We ran r2SCAN on YNpO4(OH)2 in P-1 and found that its per-atom electron population of the occupied Y(4d) states is 1.0, its Y 4d-band center vs. VBM (occupied states) is -2.85 eV, its per-atom electron population of the occupied Np(6d) states is 1.7, its Np 6d-band center vs. VBM (occupied states) is -3.38 eV, its per-atom electron population of the occupied Np(5f) states is 3.5 and its Np 5f-band center vs. VBM (occupied states) is -2.10 eV.
When Ca$_{2}$SeF$_{2}$ in I4/mmm is calculated with r2SCAN, the per-atom electron population of the occupied Se(4p) states is 5.4, the Se 4p-band center vs. VBM (occupied states) is -1.56 eV, the per-atom electron population of the occupied F(2p) states is 5.8 and the F 2p-band center vs. VBM (occupied states) is -5.82 eV.
We ran r2SCAN+rVV10 on CdK$_{2}$Cl$_{3}$F in Immm and found that its per-atom electron population of the occupied K(3p) states is 6.0, its K 3p-band center vs. VBM (occupied states) is -11.39 eV, its per-atom electron population of the occupied Cd(4d) states is 10, its Cd 4d-band center vs. VBM (occupied states) is -6.07 eV, its per-atom electron population of the occupied Cl(3p) states is 5.7 and its Cl 3p-band center vs. VBM (occupied states) is -1.08 eV.
When LuCuAl in P-62m is calculated with r2SCAN, the per-atom electron population of the occupied Al(3p) states is 2.5 and the occupied Al 3p band center relative to the Fermi level is -2.77 eV.
When Cd$_{3}$NaRb$_{4}$F$_{12}$ in Im$\bar{3}$m is calculated with r2SCAN, the per-atom electron population of the occupied Rb(4p) states is 6.0, the occupied Rb 4p band center relative to the Fermi level is -7.82 eV, the per-atom electron population of the occupied Cd(4d) states is 9.9, the occupied Cd 4d band center relative to the Fermi level is -5.39 eV, the per-atom electron population of the occupied F(2p) states is 5.8 and the occupied F 2p band center relative to the Fermi level is -1.78 eV.
We ran r2SCAN+rVV10 on Sr4SiAt4 in C2/m and found that its per-atom electron population of the occupied Si(3p) states is 4.5, its Si 3p-band center vs. VBM (occupied states) is -0.63 eV, its per-atom electron population of the occupied At(6p) states is 5.7 and its At 6p-band center vs. VBM (occupied states) is -3.96 eV.
We ran r2SCAN on RuLaP in P2$_{1}$3 and found that its per-atom electron population of the occupied P(3p) states is 3.5 and its occupied P 3p band center relative to the Fermi level is -3.90 eV.
We ran r2SCAN on Rh$_{2}$S$_{3}$ in R$\bar{3}$ and found that its per-atom electron population of the occupied Rh(4d) states is 7.8, its Rh 4d-band center vs. VBM (occupied states) is -2.74 eV, its per-atom electron population of the occupied S(3p) states is 4.4 and its S 3p-band center vs. VBM (occupied states) is -3.88 eV.
We ran r2SCAN+rVV10 on ZrY$_{2}$Te$_{4}$ in C2/m and found that its per-atom electron population of the occupied Y(4d) states is 2.0, its per-atom electron population of the occupied Zr(4d) states is 3.0, its occupied Zr 4d band center relative to the Fermi level is -2.77 eV, its per-atom electron population of the occupied Te(5s) states is 1.7, its occupied Te 5s band center relative to the Fermi level is -11.89 eV and its per-atom electron population of the occupied Te(5p) states is 4.5.
We ran r2SCAN on IrFeCuS$_{4}$ in Imma and found that its per-atom electron population of the occupied Cu(3d) states is 9.6, its occupied Cu 3d band center relative to the Fermi level is -2.48 eV, its per-atom electron population of the occupied Fe(3d) states is 6.4, its occupied Fe 3d band center relative to the Fermi level is -3.00 eV, its per-atom electron population of the occupied Ir(5d) states is 7.5 and its occupied Ir 5d band center relative to the Fermi level is -3.09 eV.
When BaGe2 in Pnma is calculated with r2SCAN, the per-atom electron population of the occupied Ba(5p) states is 6.0, the Ba 5p-band center vs. VBM (occupied states) is -13.59 eV, the per-atom electron population of the occupied Ge(4s) states is 1.6, the Ge 4s-band center vs. VBM (occupied states) is -7.33 eV, the per-atom electron population of the occupied Ge(4p) states is 3.1 and the Ge 4p-band center vs. VBM (occupied states) is -2.11 eV.
When Y5RuSb2 in Pnma is calculated with r2SCAN+rVV10, the per-atom electron population of the occupied Y(4d) states is 2.1, the occupied Y 4d band center relative to the Fermi level is -2.00 eV, the per-atom electron population of the occupied Ru(4d) states is 7.5, the occupied Ru 4d band center relative to the Fermi level is -2.05 eV, the per-atom electron population of the occupied Sb(5s) states is 1.5 and the occupied Sb 5s band center relative to the Fermi level is -9.89 eV.
When ScMgZn in P63/mmc is calculated with r2SCAN, the per-atom electron population of the occupied Sc(3d) states is 2.3, the occupied Sc 3d band center relative to the Fermi level is -1.32 eV, the per-atom electron population of the occupied Zn(3d) states is 9.9 and the occupied Zn 3d band center relative to the Fermi level is -7.25 eV.
We ran r2SCAN on Au$_{2}$Pd$_{3}$Sb$_{2}$ in C2/m and found that its per-atom electron population of the occupied Pd(4d) states is 9.4, its occupied Pd 4d band center relative to the Fermi level is -3.22 eV, its per-atom electron population of the occupied Au(5d) states is 9.7, its occupied Au 5d band center relative to the Fermi level is -4.42 eV, its per-atom electron population of the occupied Sb(5s) states is 1.7 and its occupied Sb 5s band center relative to the Fermi level is -9.67 eV.
We ran r2SCAN+rVV10 on AmSe$_{2}$At$_{2}$ in P$\bar{1}$ and found that its per-atom electron population of the occupied Am(6d) states is 2.1, its per-atom electron population of the occupied Am(5f) states is 6.5, its occupied Am 5f band center relative to the Fermi level is -0.84 eV, its per-atom electron population of the occupied Se(4p) states is 4.1, its occupied Se 4p band center relative to the Fermi level is -2.76 eV and its per-atom electron population of the occupied At(6p) states is 5.1.
We ran r2SCAN on Cu$_{3}$Ta$_{4}$ in P6/mmm and found that its per-atom electron population of the occupied Ta(5d) states is 4.1, its occupied Ta 5d band center relative to the Fermi level is -2.19 eV, its per-atom electron population of the occupied Cu(3d) states is 9.6 and its occupied Cu 3d band center relative to the Fermi level is -3.41 eV.
When Tl$_{2}$RbCs$_{3}$F$_{9}$ in P$\bar{3}$m1 is calculated with r2SCAN, the per-atom electron population of the occupied Cs(5p) states is 5.9, the occupied Cs 5p band center relative to the Fermi level is -8.51 eV, the per-atom electron population of the occupied Rb(4p) states is 5.9, the occupied Rb 4p band center relative to the Fermi level is -10.13 eV, the per-atom electron population of the occupied Tl(6s) states is 0.9 and the occupied Tl 6s band center relative to the Fermi level is -5.87 eV.
When Ce$_{4}$C$_{2}$IBr$_{4}$ in C2/m is calculated with r2SCAN+rVV10, the per-atom electron population of the occupied Ce(5d) states is 1.9, the occupied Ce 5d band center relative to the Fermi level is -3.56 eV, the per-atom electron population of the occupied Ce(4f) states is 1.2, the occupied Ce 4f band center relative to the Fermi level is -0.55 eV, the per-atom electron population of the occupied C(2p) states is 3.0 and the occupied C 2p band center relative to the Fermi level is -3.80 eV.
When ScFeBa$_{2}$O$_{5}$ in P2$_{1}$/m is calculated with r2SCAN+U, the per-atom electron population of the occupied Ba(5p) states is 5.9, the Ba 5p-band center vs. VBM (occupied states) is -11.15 eV, the per-atom electron population of the occupied Fe(3d) states is 5.8, the Fe 3d-band center vs. VBM (occupied states) is -5.00 eV, the per-atom electron population of the occupied Sc(3d) states is 1.2 and the Sc 3d-band center vs. VBM (occupied states) is -2.49 eV.
We ran r2SCAN on GaPOSe$_{3}$ in P1 and found that its per-atom electron population of the occupied O(2p) states is 4.9, its O 2p-band center vs. VBM (occupied states) is -4.77 eV, its per-atom electron population of the occupied Se(4p) states is 4.3 and its Se 4p-band center vs. VBM (occupied states) is -2.19 eV.
When Y$_{2}$K$_{2}$TeS$_{6}$ in C2/m is calculated with r2SCAN+rVV10, the per-atom electron population of the occupied K(3p) states is 6.0, the K 3p-band center vs. VBM (occupied states) is -13.09 eV, the per-atom electron population of the occupied Y(4d) states is 1.7, the per-atom electron population of the occupied Te(5s) states is 2.0, the Te 5s-band center vs. VBM (occupied states) is -10.72 eV and the per-atom electron population of the occupied Te(5p) states is 2.9.
When CuPd$_{7}$Sb$_{2}$ in I4/mmm is calculated with r2SCAN, the per-atom electron population of the occupied Pd(4d) states is 9.4, the occupied Pd 4d band center relative to the Fermi level is -2.92 eV, the per-atom electron population of the occupied Cu(3d) states is 9.8, the occupied Cu 3d band center relative to the Fermi level is -1.96 eV, the per-atom electron population of the occupied Sb(5s) states is 1.6 and the occupied Sb 5s band center relative to the Fermi level is -10.20 eV.
We ran r2SCAN on Pd$_{2}$ScSb in Pmmn and found that its per-atom electron population of the occupied Sc(3d) states is 1.8, its occupied Sc 3d band center relative to the Fermi level is -2.87 eV, its per-atom electron population of the occupied Pd(4d) states is 9.4, its occupied Pd 4d band center relative to the Fermi level is -3.55 eV, its per-atom electron population of the occupied Sb(5s) states is 1.5 and its occupied Sb 5s band center relative to the Fermi level is -10.52 eV.
We ran r2SCAN+rVV10 on NaTlPb2Cl6 in R3 and found that its per-atom electron population of the occupied Tl(6s) states is 2.0, its Tl 6s-band center vs. VBM (occupied states) is -3.14 eV, its per-atom electron population of the occupied Tl(6p) states is 0.7, its per-atom electron population of the occupied Pb(6s) states is 2.0, its Pb 6s-band center vs. VBM (occupied states) is -6.16 eV and its per-atom electron population of the occupied Pb(6p) states is 1.2.
When GaZn$_{2}$Au$_{6}$ in C2/m is calculated with r2SCAN, the per-atom electron population of the occupied Ga(4p) states is 2.7 and the occupied Ga 4p band center relative to the Fermi level is -4.49 eV.
When MnMoGe in I4/mmm is calculated with r2SCAN, the per-atom electron population of the occupied Ge(4p) states is 3.0 and the occupied Ge 4p band center relative to the Fermi level is -4.11 eV.
When AgMgBa$_{2}$ in Cmcm is calculated with r2SCAN, the per-atom electron population of the occupied Ba(5p) states is 6.0, the occupied Ba 5p band center relative to the Fermi level is -14.48 eV, the per-atom electron population of the occupied Ag(4d) states is 9.9 and the occupied Ag 4d band center relative to the Fermi level is -4.81 eV.
When Zn$_{2}$CuLa$_{3}$ in P4/mmm is calculated with r2SCAN, the per-atom electron population of the occupied Zn(3d) states is 9.9 and the occupied Zn 3d band center relative to the Fermi level is -7.20 eV.
When GaCu$_{2}$Pd$_{4}$Sr in R$\bar{3}$m is calculated with r2SCAN, the per-atom electron population of the occupied Pd(4d) states is 9.5, the occupied Pd 4d band center relative to the Fermi level is -3.05 eV, the per-atom electron population of the occupied Cu(3d) states is 9.8, the occupied Cu 3d band center relative to the Fermi level is -2.41 eV, the per-atom electron population of the occupied Ga(4s) states is 1.2 and the occupied Ga 4s band center relative to the Fermi level is -7.12 eV.
We ran r2SCAN on ZrCdTlF$_{7}$ in Cmcm and found that its per-atom electron population of the occupied Tl(6s) states is 1.9, its Tl 6s-band center vs. VBM (occupied states) is -1.21 eV, its per-atom electron population of the occupied Tl(6p) states is 0.3, its Tl 6p-band center vs. VBM (occupied states) is -2.52 eV, its per-atom electron population of the occupied Cd(4d) states is 9.9 and its Cd 4d-band center vs. VBM (occupied states) is -4.96 eV.
We ran r2SCAN+U on LaMoP$_{2}$O$_{8}$ in P$\bar{3}$m1 and found that its per-atom electron population of the occupied La(5d) states is 1.0, its La 5d-band center vs. VBM (occupied states) is -4.01 eV, its per-atom electron population of the occupied La(4f) states is 0.2, its La 4f-band center vs. VBM (occupied states) is -2.90 eV, its per-atom electron population of the occupied Mo(4d) states is 4.0 and its Mo 4d-band center vs. VBM (occupied states) is -2.65 eV.
When NaMoO$_{8}$P$_{2}$ in P2$_{1}$2$_{1}$2$_{1}$ is calculated with r2SCAN+U, the per-atom electron population of the occupied Mo(4d) states is 3.5, the Mo 4d-band center vs. VBM (occupied states) is -4.37 eV, the per-atom electron population of the occupied P(3p) states is 1.1, the P 3p-band center vs. VBM (occupied states) is -6.11 eV, the per-atom electron population of the occupied O(2p) states is 5.0 and the O 2p-band center vs. VBM (occupied states) is -3.70 eV.